Calculated properties

## intermediate of the gas-phase ligand exchange Cu(P(CH3)3)Cp + Al(CH3)3 → Cu(P(CH3)3)(CH3) + Al(CH3)2Cp, singlet, with both the reactant and the product bonds
ωB97X-D3(BJ) results
d(Cu–C) for the bond broken by the reaction: 2.23 angstrom
bond order (Mayer) of the Cu–C bond broken on going from reactants to products: 0.75
d(Al–C) for the bond broken by the reaction: 2.06 angstrom
bond order (Mayer) of the Al–C bond broken on going from reactants to products: 0.70
r(Cu–C) for the bond made in the reaction: 2.18 angstrom
Mayer bond order for the copper–carbon bond established in the course of the reaction: 0.45